Within BEEF-vdW on rev-vdW-DF2 geometries, an ordered monolayer of the amine C18H39N (R-NH2 → RNH2*, R = octadecyl) on pristine Pt(111) (5 molecules/nm², 1 per cell) (remark: this kind of calculation missed its lab check; such changes were mostly too negative) is found to have a change in work function on coating of -3.60 eV. Within RPBE//r2SCAN+rVV10, the reaction Y* + F* + Si(CH3)3(OCH3)(g) → Y(OCH3)* + SiF(CH3)3(g) at a top Y atom (originally bonded to 3 O and 3 F) on fluorinated bixbyite Y2O3(111), with 3.1 F per nm² (1.94 nm² cell) (remark: not checked against measurements) is found to have a reaction energy of the ligand's uptake of 0.12 eV. Within r2SCAN+rVV10, adsorption structure of C2H2 on bare, non-hydroxylated m-ZrO2(-111) (adsorbed as the whole molecule, 0.75 per square nanometre) is found to have a shortest bond from adsorbate C to surface Zr of 2.30 Å, a shortest bond from adsorbate C to surface O of 1.40 Å, a largest change in C-C bond length on adsorption of 0.138 Å and a largest change in C-H bond length on adsorption of 0.031 Å. Within optB86b-vdW, a bilayer of PtSSe (Se-Pt-S from the bottom) on PtSSe (S-Pt-Se from the bottom) in AbC AcB stacking (sites labeled bottom to top, uppercase for anions and lowercase for cations) (remark: not checked against measurements) is found to have a valence band maximum relative to the vacuum above of -6.103 eV and a conduction band minimum relative to the vacuum above of -5.152 eV. Within transition-state theory on r2SCAN+rVV10, a single adatom of Co at a step of type A (square microfacet) on Au(111) (remark: this method missed its lab check on barriers) is found to have a rate per path of hopping on the terrace (25 °C) of 3.7e+10 s⁻¹ and a rate per path of hopping on the terrace (100 °C) of 8e+10 s⁻¹. A surface Ir atom (bonded to 9 Ir, and to C of the adsorbate; level with the adsorbate-free surface's top heavy atom) beside the adsorbed product of the step C5H5* → C5H4* + H* (earlier: Cp is adsorbed alone) on pristine Ir(111) (surface coverage 0.98 nm⁻²) was studied in PBEsol ΔSCF on r2SCAN+rVV10 geometries (remark: its lab check passed, but had no case like this; the product may have lower forms), where its core-level Ir 4f7/2 binding energy (from the Fermi level, calibrated to one measured line) equals 60.63 eV and its core-level Ir 4f7/2 binding-energy shift (relative to the substrate's own line) equals -0.18 eV. a substrate-free film of 7 cation planes cut parallel to (100) from a halite-type MgO crystal (Fm-3m) (unpassivated slab, 3×3 in-plane supercell, 1 Be in place of Mg per 79 Å², dopants in the outermost cation plane) was studied in LDA on r2SCAN+rVV10 geometries (remark: not checked against measurements), where its solution energy (taking up wurtzite BeO and giving off rock-salt MgO) equals 1.516 eV per Be and its change on doping in the vacuum-level step (face near the dopants minus far face) equals 0.26 eV. the aqueous GaF2(H2O)-OGa(OH)2(H2O) + HF reaction (Ga–O cleavage, Ga2O3 cluster model) (explicit solvation by 3 further H2O, 1 mol dm⁻³ etchant, mechanism in which the metal first coordinates the new ligand) was studied in PBE0-D3(BJ)/SMD//B3LYP-D4 (remark: this method missed its lab check; includes the metal's uptake of water; the metal may hold too few waters; forms with a further bridge, which can be much lower, were left out), where its Gibbs energy of the first transition state relative to the separated reactants (Ga-F forms and H transfer, 25 °C) equals 5.6 kJ/mol, its Gibbs energy of the intermediate relative to the separated reactants (with the bond whole and a new group other than water on the metal, 25 °C) equals -29.1 kJ/mol and its Gibbs energy of the product complex relative to the separated reactants (25 °C) equals -9.9 kJ/mol.